DFT results

compound	case	theory	remark	nuclear quadrupole coupling constant C_Q of ⁶⁷Zn [MHz]
InGaZnO₄ in the amorphous state	Zn atom (bonded to 5 O at 1.98 to 2.27 Å), defect-free, melt-quenched sample 3	r²SCAN with semicore states	such values missed their lab check; a learned potential made the glass	26.8